Calculated properties

Task: estimate the DFT-r2SCAN result for Zr₂V₃Ru (space group P6₃/mmc).
Answer: states at the Fermi level per eV per atom of its element (Zr 4d) 0.37, states at the Fermi level per eV per atom of its element (V 3d) 0.96 and states at the Fermi level per eV per atom of its element (Ru 4d) 0.17